DFT results

Al3Sc(111)/C/Al3Sc(111) contact (L1_2 leads, 11.5 C atoms/nm²), bottom-to-top order, close-packed directions parallel, both leads aligned; DFT (r2SCAN) (remark: an idealized interface); shortest C-Al distance: 1.94 Å; shortest C-Sc distance: 2.20 Å